Simulation summary

Formula, Space group, System, Functional, Density of states within about 0.4 eV of the Fermi energy [states/eV per atom], Spin polarization ratio near the Fermi energy [%], Highest spin moment of any atom [Bohr magnetons]
Mn2Cu9Sb, P4/mmm, at 1.5 GPa, r2SCAN, 0.338, -26.97, 3.961